Q: What does r2SCAN give for OsNi12Ga3 (P4/mmm)?
A: The DOS near EF (about ±0.4 eV) is 0.990 states/eV per atom.

Q: What does WC give for TlSe-type InGaSe2 (initial structure: P4/ncc)?
A: The DOS near EF (about ±0.4 eV) is 0.137 states/eV per atom and the total-energy difference E − E_I4/mcm is -21.60 meV/atom.

Q: What does OFR2 give for TiMo3Se5Te3 (Cm) (+1.5% biaxial strain in the (100) plane)?
A: The DOS near EF (about ±0.4 eV) is 0.403 states/eV per atom.

Task: estimate the PBEsol result for LaY2Zn6Al6 (Fmmm).
Answer: DOS near EF (about ±0.4 eV) 0.293 states/eV per atom, modulus of rigidity (Hill average) 53.42 GPa, modulus of elasticity (Hill average) 133.0 GPa, ν (Hill average) 0.245, polycrystalline longitudinal sound velocity 5.483 km/s and transverse sound velocity vt of the polycrystalline aggregate 3.187 km/s

Task: estimate the PBEsol result for Cu3Co4Ni5 (Pmm2) (P = 15 GPa).
Answer: DOS near EF (about ±0.4 eV) 1.260 states/eV per atom, DOS spin polarization near EF -59.70 % and highest spin magnetic moment among all atomic sites 1.623 μ_B

Q: What does OFR2 give for Ru2In3Pb (Fmmm)?
A: The DOS near EF (about ±0.4 eV) is 0.579 states/eV per atom.

Task: estimate the r2SCAN+rVV10 result for Zr5Se8Te2 (P3m1) (-3% biaxial strain in the (0001) plane).
Answer: DOS near EF (about ±0.4 eV) 0.199 states/eV per atom, elastic strain energy 19.78 meV/atom and mean biaxial stress (tension positive) -3.848 GPa

Q: What does r2SCAN-L give for Pt2NiZn (Pmmm) (spin polarization neglected)?
A: The DOS near EF (about ±0.4 eV) is 1.290 states/eV per atom and the ΔE relative to the ferromagnetic (FM) start is 89.77 meV per Ni atom.

Q: What does LDA give for MnCu2Ga (P4/mmm)?
A: The DOS near EF (about ±0.4 eV) is 0.476 states/eV per atom and the highest spin magnetic moment among all atomic sites is 2.551 μ_B.

Q: What does PBEsol give for Co3RuNi4Si4 (P-1) ((100) biaxial strain, ε = -1%)?
A: The DOS near EF (about ±0.4 eV) is 0.767 states/eV per atom, the elastic strain energy is 2.281 meV/atom and the mean biaxial stress (tension positive) is -3.420 GPa.

Q: What does optB86b-vdW give for AlBNAs (P3m1) (cell parameters taken from AlBNP)?
A: The DOS near EF (about ±0.4 eV) is 0.203 states/eV per atom.

Task: estimate the HSE03 result for MoReS2Te2 (Cm).
Answer: DOS near EF (about ±0.4 eV) 0.180 states/eV per atom

Task: estimate the optPBE-vdW result for AgCu2O4 (Imma).
Answer: DOS near EF (about ±0.4 eV) 0.458 states/eV per atom

Task: estimate the PBEsol result for Co3Ni3Ge2Si4 (Pm).
Answer: DOS near EF (about ±0.4 eV) 0.535 states/eV per atom

Task: estimate the PBEsol result for Mg2Ga (P-62c) (P = 2 GPa).
Answer: DOS near EF (about ±0.4 eV) 0.341 states/eV per atom

Q: What does HSE06 give for Ca2Ag2MnNi7 (Pm)?
A: The DOS near EF (about ±0.4 eV) is 0.273 states/eV per atom, the DOS spin polarization near EF is -14.39 % and the highest spin magnetic moment among all atomic sites is 4.204 μ_B.

Task: estimate the rev-vdW-DF2 result for TiNb2MoS8 (Imm2).
Answer: DOS near EF (about ±0.4 eV) 0.653 states/eV per atom

Task: estimate the optB86b-vdW result for C6H5NTe3 (P21/m) (P = 1 GPa) (remark: doubtful).
Answer: DOS near EF (about ±0.4 eV) 0.147 states/eV per atom

Q: What does r2SCAN give for Sn3Ge2Si (P3m1)?
A: The DOS near EF (about ±0.4 eV) is 0.119 states/eV per atom.

Q: What does rev-vdW-DF2 give for HfTiAsSb (P3m1) (P3m1 configuration, 38% heteroatomic pairs)?
A: The DOS near EF (about ±0.4 eV) is 0.512 states/eV per atom.

Q: What does HSE06 give for URe2 (P63/mmc) (+3% uniaxial strain along [0001])?
A: The DOS near EF (about ±0.4 eV) is 1.149 states/eV per atom.

Q: What does PBEsol give for MgIn2AlSn2 (Ibam) (remark: doubtful)?
A: The DOS near EF (about ±0.4 eV) is 0.348 states/eV per atom.

Q: What does r2SCAN give for Mo3Si5C8 (P3m1)?
A: The DOS near EF (about ±0.4 eV) is 0.333 states/eV per atom.

Task: estimate the r2SCAN+rVV10 result for Hf4TiSe5Te5 (P3m1) (uniaxially strained by +1.5% along [1-100], zero transverse strain).
Answer: DOS near EF (about ±0.4 eV) 0.267 states/eV per atom, elastic strain energy 1.416 meV/atom and σ_uniaxial (tensile > 0) 1.292 GPa